DFT results

[r2SCAN+rVV10] bare, unpassivated amorphous InGaZnO4, Cl atom (bonded to Ga, and to Zn of the surface) of intact adsorbed GaCl3, coverage 0.86 per nm² (remark: one small patch, and a learned potential made the glass; partly dissociated, with a bond stretched by over 18%): Cl–Ga bond length = 2.52 Å, Cl(adsorbate)-Zn(surface) bond distance = 2.23 Å, z − z(top heavy atom of the adsorbate-free surface) = 0.5 Å
[r2SCAN+rVV10] gaseous chlorodimethylgallium (GaMe2Cl), Cl atom (bonded to Ga), isolated molecule: Cl–Ga bond length = 2.17 Å